Calculated properties

| Formula | Symmetry | Functional | Density [g/cm³] | Mean distance to the nearest neighbour [Å] | Lattice constant a [Å] | Lattice constant c [Å] | Mean distance from the Zr site to its 3 nearest neighbours [Å] |
|---|---|---|---|---|---|---|---|
| Zr2GaN (zirconium gallium nitride) | No. 194 | r²SCAN | 6.862 | 2.432 | 3.264 | 13.96 | 2.271 |